First-principles data

Formula & Case & Method & Remark & net number of Rh atoms deposited per unit area per cycle at 200 °C [atoms/nm²] \\
\hline
thermal Rh ALD on Rh(111) (Rh(hfac)(CO)2/purge/O2/purge/CH3OH/purge) & doses: 10 Pa for 2 s then 100 Pa for 10 s then 100 Pa for 10 s, with 5 s purges, hfac: hexafluoroacetylacetonate & a mean-field microkinetic model on r²SCAN+rVV10//rev-vdW-DF2 (worse than guessing on published processes) & this model missed its lab check; the model has no sink for the precursor's carbon, so any that stays limits growth; the slab's lower magnetic state isn't used; self-limited growth, with solid C favoured & 1.4 \\